Calculated properties

According to DFT (PBE), PdNiGe (P4/nmm, no. 129) (+3% (001) biaxial strain, out-of-plane dimension fixed) has a computed band-gap energy of 0.00 eV. At the PBEsol+U level, Ti₃NO₃ (R3̄m, no. 166) shows a density of electronic states g(E) within roughly 0.4 eV on either side of the Fermi level of 0.497 states/eV per atom. According to DFT-LDA, TaSi₄C₃Ge₂ (P3m1, no. 156) (remark: doubtful: it includes the strain energy of another functional's geometry) has a heat of formation of 0.12 eV/atom. According to PET-OMat-S (machine-learned potential), CuSnZn₂O₄ (C2/m, no. 12) (+1.5% equibiaxial strain in (001)) has an energy relative to the unstrained structure of 2.411 meV/atom and an average in-plane stress (tensile positive) of 1.842 GPa. According to PET-OMat-S (machine-learned potential), Li₂Eu (Fd3̄m, no. 227) has a polycrystalline shear modulus in the Voigt-Reuss-Hill approximation of 5.42 GPa, a polycrystalline Young's modulus (Hill) of 14.62 GPa, a c11 of 22.04 GPa, a c12 of 13.21 GPa, a c44 of 6.22 GPa and a Hill-averaged Poisson ratio of 0.349. According to mBJ, CoNiF₄ (Cmmm, no. 65) has a largest atomic spin magnetic moment of 2.854 μB. According to MACE-MPA-0+D3(BJ) (machine-learned potential), Ti2Si2N4SO (Cm) has an average volume per atom of 13.0 Å³ per atom. At the optB88-vdW level, WVS₄ (P6̄m2, no. 187) (+1% equibiaxial strain in (0001)) shows a density of electronic states g(E) within roughly 0.2 eV on either side of the Fermi level of 0.353 states/eV per atom, a spin polarisation in the vicinity of the Fermi level of -39.71 % and a largest atomic spin magnetic moment of 0.651 μB. According to DFT (PBE), A-type Pr2O3 (P-3m1) (-1.5% uniaxial strain along [1-100]) has a density of electronic states g(E) within roughly 0.2 eV on either side of the Fermi level of 1.855 states/eV per atom, a spin polarisation in the vicinity of the Fermi level of 100 %, a largest atomic spin magnetic moment of 1.845 μB, an energy relative to the unstrained structure of 1.007 meV/atom and a uniaxial normal stress (compression negative) of -1.404 GPa. At the DFT-LDA level, Ni (nickel) shows a net magnetization of 0.54 μB/atom. When it is measured, the saturation moment per atom is 0.6 μB (fcc). According to PET-OMAD-S (machine-learned potential), berlinite AlPO4 (P3121) (+3.6% shear strain between [1-100] and [11-20]) has an energy relative to the unstrained structure of 1.360 meV/atom and a shear stress σs of 0.950 GPa. According to DFT (PBEsol), LiAuSb (P4̄3m, no. 215) has a heat of formation of -0.22 eV/atom. At the r2SCAN meta-GGA level, ZrTiO₄ (zirconium titanate) (I4̄m2, no. 119) (+2% (001) biaxial strain, out-of-plane dimension fixed) shows a lowest zone-center optical phonon frequency (negative if imaginary) of -236.4 1/cm, an orientationally averaged electronic relative permittivity εr,∞ of 5.125, a directionally averaged long-wavelength refractive index of 2.264 and an optical birefringence (extraordinary minus ordinary) of -0.113. As measured, ZrTiO4 (Pbcn) has a refractive index of 2.2 (film, at 500 nm). At the DFT (PBEsol) level, HfTiN₂ (P6̄m2, no. 187) (remark: doubtful: it includes the strain energy of another functional's geometry) shows a heat of formation of -2.06 eV/atom. At the AM05 level, InGaN₂ (P3m1, no. 156) (-1.2% uniaxial strain parallel to [0001]) shows an energy relative to the unstrained structure of 1.572 meV/atom and a uniaxial normal stress (compression negative) of -3.047 GPa. According to DFT-LDA, a sheet of Sn4S5Se3 (-0.5% uniaxial strain in its plane, at right angles to a shortest lattice vector) (remark: doubtful) has an ionization potential of 6.25 eV.